First-principles data

NbZr3C2N2 [R-3m] | r²SCAN | average volume per atom: 12.1 A^3/atom
Mn5Sn7 [I4mm] | r²SCAN | bulk modulus: 54 GPa
GaCo5Mn4 [R-3m] | r²SCAN | average volume per atom: 11.7 A^3/atom
Cu3RhMg2(11-23) [R-3m] | r²SCAN+rVV10 | surface energy per unit area: 1.70 J/m²
AgRuLa4(100) [F-43m] | RPBE | energy of hydrogen adsorption with the revised Perdew–Burke–Ernzerhof (RPBE) functional: -0.73 eV
Ga2Mg3Se6 [C2] | G0W0 from r²SCAN (with r²SCAN's spin-orbit coupling added) | computed spin-orbit-corrected G0W0 minimum direct gap: 3.44 eV | computed Eg,dir − Eg (G0W0+SOC): 0.02 eV
La2NiO4 [P42/ncm], (113) surface | r²SCAN | surface energy per unit area: 1.08 J/m²
MgAgAs-type SnAuTm(100) | RPBE | energy of hydrogen adsorption with the revised Perdew–Burke–Ernzerhof (RPBE) functional: -0.109 eV | adsorption energy of CO calculated with the RPBE functional: -0.68 eV | E_ads(H) − E_ads(CO) (RPBE): 0.57 eV
Sr3N2 [Ia-3] | HSE06 | computed energy gap: 1.21 eV
Ir2Ti [Cmmm] | r²SCAN | shear modulus G: 141 GPa | E: 364 GPa
MgHg4Te5 [I-4m2], neutral Hg vacancy, Hg-rich | r²SCAN+rVV10 | formation energy: 1.18 eV
Ga3Zn3Ti [Cmmm] | r²SCAN | density: 7.11 g/cm3 | formation energy with respect to competing phases: 83 meV atom⁻¹ | crystal binding energy relative to isolated atoms: 2.67 eV per atom | DOS(EF): 0.43 per eV per atom